Calculated properties

[r2SCAN+rVV10] dehydrated a-SiO2 (strained, exposed Si sites, 1.4 free OH nm⁻²), O atom (in C2H3O2; bonded to C) of reacted acetic acid (split into C2H3O2 (on Si) and H (on O)), 0.69 nm⁻² coverage (remark: one small patch, and a learned potential made the glass; the surface is metastable, as it has a lower form; other products may be lower): O-C bond distance = 1.21 Å, height along the surface normal, measured from the adsorbate-free slab's topmost heavy atom = 0.3 Å
[r2SCAN+rVV10] Ru(0001), with a quarter layer of O in hcp hollows (2×2), O atom (bonded to C, and to Ru of the surface) of intact adsorbed benzaldehyde, coverage 0.99 per nm² (remark: a bond of the surface opens): O-C bond distance = 1.32 Å, adsorbate–substrate bond distance d(O–Ru) = 2.03 Å, height along the surface normal, measured from the adsorbate-free slab's topmost heavy atom = 0.8 Å
[r2SCAN+rVV10] amorphous Al2O3 with 7.2 OH groups/nm², O atom (bonded to C, and to Al of the surface) of intact adsorbed CoCp(CO)2, 0.90 nm⁻² coverage (remark: one small patch, and a learned potential made the glass; the surface is metastable, as it has a lower form): O-C bond distance = 1.16 Å, adsorbate–substrate bond distance d(O–Al) = 2.22 Å, height along the surface normal, measured from the adsorbate-free slab's topmost heavy atom = 0.0 Å
[r2SCAN+rVV10] bare Ir(111), O atom (bonded to C and Si, and to Ir of the surface; one of 2 alike) of intact adsorbed Si(OEt)4, coverage 0.98 per nm²: O-C bond distance = 1.46 Å, O-Si bond distance = 1.65 Å, adsorbate–substrate bond distance d(O–Ir) = 2.40 Å, height along the surface normal, measured from the adsorbate-free slab's topmost heavy atom = 2.4 Å